## Σ57 (227)[1-10] symmetric tilt grain boundary in fcc Al
PBEsol results
remark: the same calculation in r2SCAN missed its lab check
GB energy: 0.391 J/m^2